DFT results

1. cubic Cu₂S in I4₁32, element: Cu, temperature: 600, vacancies: 0: PET-MAD corrected by r2SCAN, by classical dynamics log₁₀ D*_Cu (600 K, perfect crystal, value or upper limit) -4.93 log₁₀ of cm²/s, base-10 logarithm of the copper ion conductivity (or its upper limit) in the pristine crystal at 600 K from molecular dynamics using a DFT-corrected interatomic potential 0.53 S/cm, Arrhenius activation energy of copper diffusivity in the pristine bulk crystal from MD simulations using a DFT-corrected machine-learning potential 0.17 eV